Computed values

crystal, system, method, remark, isotropic ⁹¹Zr HFCC [MHz]
zircon (ZrSiO4), "Al atom occupying a Si lattice site complexed with an Y atom occupying a Zr lattice site, charge -1, spin 1/2, about Cs symmetry, nucleus: Zr with 8 O at 2.11 to 2.28 Å, 2.28 Å from the atom with the most spin", HSE, the isotropic part is numerically unsure by about 3 MHz; the isotropic part lacks core polarization, 7.87